Calculated properties

| compound | space group | case | method | charge-state transition level (+/−) referenced to the VBM [eV] | charge-state transition level (+/−) under the CBM [eV] |
|---|---|---|---|---|---|
| C₃H₁₂NNaO₈P₂ | P1̄ | Cl-on-O substitution, site 2i at 0.36 0.3 0.97 | HSE | 3.39 | 3.29 |